First-principles data

With rev-vdW-DF2, we obtain for the surface step Rh(acac)(CO)2* → Rh(CO)2* + acac* on the rhodium (211) surface predosed with 11.2 H per nm² (1.78 nm² cell, acac: acetylacetonate) a Rh-O distance in the transition state (breaking bond) of 2.79 Å, a magnitude of the transition state's imaginary frequency (rigid slab) of 56 cm-1, a net Bader charge on the adsorbate in the transition state of -0.71 e and a zero-point correction to the forward barrier of -0.03 eV.